Calculated properties

| Formula | Case | Method | Remark | Result |
|---|---|---|---|---|
| dried amorphous SiO2, with strained, exposed Si and 1.4 free OH per nm² | Hf atom (bonded to 2 H and 12 C) of intact adsorbed HfCp2Me2, coverage 0.69 per nm² | r2SCAN ΔSCF on r2SCAN+rVV10 geometries | not checked against measurements; one small patch, and a learned potential made the glass; the surface is metastable, as it has a lower form; partly dissociated, with a bond stretched by over 18%; at best metastable, as a reacted form is lower; less sure for a transition metal in a compound | core-level Hf 4f7/2 binding-energy shift (relative to Hf bonded to 12 C in gaseous HfCp2Me2) 1.89 eV; initial-state part of the Hf 4f7/2 shift (relative to Hf bonded to 12 C in gaseous HfCp2Me2) 2.59 eV; final-state (screening) part of the Hf 4f7/2 shift (relative to Hf bonded to 12 C in gaseous HfCp2Me2) -0.70 eV |
| hydroxylated m-HfO<sub>2</sub>(001) at a bridging OH coverage of 7.6 nm⁻² | Hf atom (bonded to 4 N, and to 2 O of the surface) of intact adsorbed Hf(NMe2)4, adsorbate coverage of 0.95 per nm² | PBEsol ΔSCF on r2SCAN+rVV10 geometries | its lab check passed, but had no case like this; at best metastable, as a reacted form is lower; less sure for a transition metal in a compound | core-level Hf 4f7/2 binding-energy shift (relative to the substrate's own line) -0.50 eV |
| adsorbate-free β-Ga<sub>2</sub>O<sub>3</sub>(010) | Hf atom (in Cl3Hf; bonded to 3 Cl, and to 3 O of the surface) of reacted HfCl4 (split into Cl3Hf (on Ga and O) and Cl (on Ga)), adsorbate coverage of 0.73 per nm² | PBEsol ΔSCF on r2SCAN+rVV10 geometries | not checked against measurements; the surface is metastable, as it has a lower form; other products may be lower; less sure for a transition metal in a compound | core-level Hf 4f7/2 binding-energy shift (relative to Hf bonded to 4 Cl in gaseous HfCl4) -2.01 eV |
| bare β-Si3N4(10-10) | Hf atom (bonded to 4 N, and to N of the surface) of intact adsorbed Hf(NMe2)4, coverage 0.76 per nm² | HSE06 ΔSCF on r2SCAN+rVV10 geometries | not checked against measurements; at best metastable, as a reacted form is lower; a bond of the surface opens; less sure, as electrons probably drifted into a level that the hole pulls down; less sure for a transition metal in a compound | core-level Hf 4f7/2 binding-energy shift (relative to Hf bonded to 4 N in gaseous Hf(NMe2)4) 2.53 eV |
| bare Mo(110) surface | Hf atom (bonded to 3 N and C, and to 3 Mo of the surface) of intact adsorbed HfCp(NMe2)3, adsorbate coverage of 0.89 per nm² | r2SCAN ΔSCF on r2SCAN+rVV10 geometries | not checked against measurements; partly dissociated, with a bond stretched by over 18%; less sure for a transition metal in a compound | core-level Hf 4f7/2 binding-energy shift (relative to Hf bonded to 3 N and 5 C in gaseous HfCp(NMe2)3, after adding the adsorbate-free surface's work function) -0.72 eV; initial-state part of the Hf 4f7/2 shift (relative to Hf bonded to 3 N and 5 C in gaseous HfCp(NMe2)3, after adding the adsorbate-free surface's work function) 1.57 eV; final-state (screening) part of the Hf 4f7/2 shift (relative to Hf bonded to 3 N and 5 C in gaseous HfCp(NMe2)3, after adding the adsorbate-free surface's work function) -2.29 eV |
| OH-terminated bixbyite In<sub>2</sub>O<sub>3</sub>(111) with a bridging OH density of 3.4 nm⁻² | Hf atom (in Cl3Hf; bonded to 3 Cl, and to 3 O of the surface) of reacted HfCl4 (split into Cl3Hf (on In and O) and Cl (on In)), adsorbate coverage of 0.56 per nm² | PBEsol ΔSCF on r2SCAN+rVV10 geometries | not checked against measurements; other products may be lower; less sure for a transition metal in a compound | core-level Hf 4f7/2 binding-energy shift (relative to Hf bonded to 4 Cl in gaseous HfCl4) -3.17 eV |
| La<sub>2</sub>O<sub>3</sub>(0001) (hexagonal phase, clean surface) | Hf atom (bonded to 4 N, and to O of the surface) of intact adsorbed Hf(NMe2)4, adsorbate coverage of 0.83 per nm² | HSE06 ΔSCF on r2SCAN+rVV10 geometries | not checked against measurements; a little less sure, as it converged slowly; less sure for a transition metal in a compound | core-level Hf 4f7/2 binding-energy shift (relative to Hf bonded to 4 N in gaseous Hf(NMe2)4) -0.24 eV |